Calculated properties

| Crystal | Space group | Method | Result |
|---|---|---|---|
| Rb2ReO2F4 | #36 | r²SCAN | electron effective mass along a 7.4 m0 |
| Ba3CaAg2 | #12 | r²SCAN | Ba-5d N(EF) per eV per Ba atom 0.99; Ca-3d N(EF) per eV per Ca atom 0.52; Ag-4d N(EF) per eV per Ag atom 0.024 |
| Ir | R-3m | r²SCAN | bare Drude plasma energy 9.43 eV; smallest eigenvalue of the unscreened plasma frequency tensor 7.57 eV; lowest plasmon energy 13.56 eV; LSPR quality factor −ε′/ε″ (λ = 633 nm) 0.41; solar absorptance αs (opaque) 24 %; luminous transmittance of a 10 nm thick film 10 % |
| C17H20N2O | P1 | r2SCAN+rVV10 | effective electron mass at 15° to the [1−1−1] direction 3.7 m0; effective electron mass at 24° to the [101] direction 7.9 m0; effective electron mass at 13° to the [11−1] direction 13 m0 |
| La3Zn3SbSi2O14 | P321 | r²SCAN | mh* (ab plane) 8.0 m0; hole effective mass along c 2.6 m0 |
| KNa2CrH6 | P21/c | r²SCAN | magnetization M 0.30 μB per atom |
| SrCa2Pd6PtB2 | R-3m | r²SCAN | bulk modulus B0 116 GPa |
| FeH2P3O10 | P21/c | r2SCAN+U | Bader volume averaged over Fe sites 7.4 Å3; Bader volume averaged over H sites 1.6 Å3; Bader volume averaged over P sites 2.8 Å3; Bader volume averaged over O sites 16.3 Å3 |
| Ba2Ca2Zn | I4/mmm | r²SCAN | magnetization M 0.07 μB per atom |
| Hf4PdAl | #97 | r²SCAN | principal EFG component Vzz at the Hf site -12.3 ×10²¹ V/m²; asymmetry parameter η of the Hf EFG tensor 0.63; unsigned quadrupole coupling constant (QCC) of Hf 1004 MHz; frequency of the uppermost Hf NQR line 206 MHz; principal EFG component Vzz at the Pd site -0.51 ×10²¹ V/m²; asymmetry parameter η of the Pd EFG tensor 0.00 |
| CaTi2Rh3 | #123 | r²SCAN | unsigned quadrupole coupling constant (QCC) of Ti 1.96 MHz; frequency of the uppermost Ti NQR line 0.419 MHz |
| TlAgZrTeSeS | #11 | r2SCAN+rVV10 | solar absorptance αs (opaque) 64 %; luminous transmittance of a 10 nm thick film 32 %; width of the energy range where the principal components of Re ε differ in sign 0.00 eV; average interband dielectric loss factor ε″ over the 800–2500 nm band 1.3 |